O interstitial near the interfaces of a HfO2/SiO2/Si(001) gate stack, 1.9 Å into the amorphous HfO2 from interface 2, the first interface of SiO2 with HfO2, bonded to 2 Hf + 1 O at charge 0, bonded to 3 Hf at charge -2; TASK (remark: one site in one model; one charge is only metastable; the same calculation in HSE06 missed its lab check); E(0/-2) − E_V, with E_V of Si -1.84 eV
near-interface Pt_Si in the SiO2/Si(001) system, at a depth of 3.6 Å in the Si from interface 1; TASK (remark: one site in one model); E(0/-1) − E_V, with E_V of Si 0.64 eV
an O vacancy with added H near the interface of Si4O5N2 on Si(001), 1.5 Å into the amorphous Si4O5N2 from interface 1; TASK (remark: one site in one model; a metastable level in HSE06; the passivant doesn't stay bonded at the defect; its rebonding leaves an atom further out short of a bond; the same calculation in HSE06 missed its lab check); E(+1/0) − E_V, with E_V of Si 0.90 eV; E(0/-1) − E_V, with E_V of Si 0.00 eV
N vacancy complexed with added fluorine near the interface of a Si3N4 film with its Si(001) substrate, 3.7 Å into the a-Si3N4 from interface 1; HISS (remark: one site in one model; the same calculation in HSE06 missed its lab check); E(+2/0) − E_V, with E_V of Si 0.40 eV